Q: What does r2SCAN meta-GGA give for Re2MoTi in Fm-3m, No. 225 (along: 1 0 0)?
A: The theoretical tensile strength along a cube axis is 30.3 GPa and the tensile strain at maximum stress is 12 %.